monoclinic HfO2 [P21/c], interstitial H next to interstitial H, charge -1, spin 1/2, about Ci symmetry, nucleus: O with 4 Hf at 2.13 to 2.28 Å, 2.73 Å from the atom with the most spin, mean of 2 alike / hybrid DFT (HSE06) (remark: this charge is never the stable one) / isotropic hyperfine interaction with the oxygen-17 nucleus -4.20 MHz / anisotropic part b of the ¹⁷O hyperfine interaction (A∥ = a_iso + 2b) -2.64 MHz / ¹⁷O NQCC 0.71 MHz / asymmetry parameter η 0.84 / local spin population from Voronoi analysis 0.023 electrons / p contribution to the site's PAW-sphere spin magnetisation 0.009 electrons
amorphous Si3N4 with surface densities of 4.3 NH2 and 4.3 NH per nm², reaction [C5H7O2]* + Ti(NMe2)4 → NMe2* + [C5H7O2]Ti(NMe2)3 (Ti(NMe2)4 = tetrakis(dimethylamido)titanium) at a full inhibitor layer of acetylacetone (enol) (bound by Hacac + NH2* → C5H7O2* + NH3; 3.4 per nm²), 1.16 nm² supercell / r2SCAN+rVV10 (remark: not checked against measurements; from a constrained structure, not a true saddle; its edge-sharing tetrahedra may be unusually reactive; one patch of a glass that a learned potential made; the slab has a lower form) / transition-state energy referenced to the reactants at infinite separation 4.60 eV / activation barrier from the adsorbed state 5.34 eV
polar Pca2₁ ZrO2 containing Nd on 6.25% of cation sites together with compensating O-site vacancies on 1.56% of O sites, stress-free, single Zr30Nd2O63 special quasirandom structure, collective polarization reversal through the Pbcm intermediate with oxygen crossing the cation planes / DFT (LDA) (remark: not checked against measurements) / energy barrier to polarisation reversal, ΔE_b 126.1 meV per formula unit / energy difference between the reversed and initial states at fixed dopant positions 3.6 meV per formula unit / P_s along c (ΔP/2) 66.0 μC cm⁻²
O-transfer channel of the gas-phase MoO2F2 + CO reaction leading to MoOF2 + CO2 / transition-state theory with Eckart tunneling on PW6B95-D3(BJ)//ωB97X-D3(BJ) (remark: the same calculation in ωB97M-V missed its lab check on rates; needs a change of spin, so may be far slower) / log10(k_∞/cm³ molecule⁻¹ s⁻¹) at 100 °C on the singlet surface -29.2 / log10(k_∞/cm³ molecule⁻¹ s⁻¹) at 200 °C on the singlet surface -25.8 / log10(k_∞/cm³ molecule⁻¹ s⁻¹) at 300 °C on the singlet surface -23.6 / log10(k_∞/cm³ molecule⁻¹ s⁻¹) at 400 °C on the singlet surface -22.1
the gas-phase dissociative electron attachment e⁻ + H2NO → NH2 + O⁻ / ωB97M-V//ωB97X-D3(BJ) (remark: not checked against measurements) / thermochemical threshold at 0 K 2.45 eV
a-InGaZnO4 obtained at a quenching rate of 270 K ps⁻¹, O atom (bonded to 1 Ga and 2 Zn; 2.77 Å from the defect) at an O vacancy (charge +2; the missing O was bonded to 1 In, 1 Ga and 1 Zn; nearest metals Zn at 2.0 Å, In at 2.3 Å, Ga at 2.5 Å, Zn at 3.1 Å and In at 3.3 Å) / DFT (r2SCAN) (remark: such values missed their lab check; a learned potential made the glass) / ¹⁷O C_Q 4.66 MHz / electric field gradient asymmetry parameter 0.63
the gas-phase reaction SnH3(OiPr) → SnH2 + iPrOH / transition-state theory on PBE0-D3(BJ) (remark: not checked against measurements) / log10 of the high-pressure-limit rate constant in s⁻¹ at 200 °C -7.3 / log10 of the high-pressure-limit rate constant in s⁻¹ at 300 °C -3.7 / log10 of the high-pressure-limit rate constant in s⁻¹ at 400 °C -1.2
W(110), with half a layer of O in threefold hollows (2×1), tetrakis(ethylmethylamido)hafnium adsorbed, 1.13 nm² cell / rev-vdW-DF2//r2SCAN+rVV10 (remark: not checked against measurements; crowded by its periodic images) / adsorption energy of the intact molecule, negative when bound -2.17 eV